Simulation summary

With MACE-MPA-0 (machine-learned potential), we obtain for MgVCl6 in R-3 an elastic constant C44 of 19.57 GPa, a Poisson's ratio (Hill average) of 0.121, a longitudinal speed of sound in a polycrystal of 3.848 km/s, a transverse speed of sound in a polycrystal of 2.527 km/s and an elastic Debye temperature of 289.5 K. Calculations on AlPbP in R3m with SevenNet-0 (machine-learned potential) (remark: without LO-TO splitting) yield a top optical phonon of 419 cm-1. With PBEsol, we obtain for MgZnSeS in P1 (+2.4% biaxial strain in the (001) plane, other dimensions held) an energy relative to the unstrained cell of 10.00 meV/atom and a mean in-plane stress, positive in tension of 2.909 GPa. Calculations on Ba2InO3F in P4/nmm (-2% biaxial strain in the (001) plane) with HSE06 yield a calculated smallest direct gap of 4.682 eV. Calculations on W3Si4 in I4/mmm with optB88-vdW (remark: doubtful: it includes the strain energy of another functional's geometry) yield an energy of formation of -0.16 eV/atom. Calculations on V4Ni in Fmmm with PET-OMat-S (machine-learned potential) yield a highest zone-centre vibration of the computed cell of 295.9 cm⁻¹. Calculations on cubic antiperovskite Sr3PbO (+2% biaxial strain in (110), no Poisson relaxation) with PBEsol yield a calculated band gap of 0.00 eV. With PET-OMat-S (machine-learned potential), we obtain for ZrRhAs in F-43m a shear modulus (Hill average) of 55.59 GPa, a Young's modulus (Hill average) of 147.7 GPa, an elastic constant C11 of 198.6 GPa, an elastic constant C12 of 115.9 GPa, an elastic constant C44 of 67.78 GPa and a Poisson's ratio (Hill average) of 0.328.